4H-silicon carbide in P6₃mc, Fᵢ-Ga_Si, 4H polytype, charge -1, spin 1/2, on the hexagonal site of Si, about C1 symmetry, nucleus: Si with 4 C at 1.83 to 1.89 Å, 1.83 Å from the atom with the most spin, mean of 2 alike by PBEsol on HSE06 geometries (remark: this charge is never the stable one) → Voronoi spin population of the atom 0.015 electrons
m-hafnia, La_Hf-C_O, charge +2, spin 1/2, on the O site with 3 Hf at a mean 2.08 Å, about C1 symmetry, nucleus: Hf with 7 O at 2.02 to 2.27 Å, 3.21 Å from the atom with the most spin by DD-PBE0 on HSE06 geometries → Voronoi spin population of the atom 0.014 electrons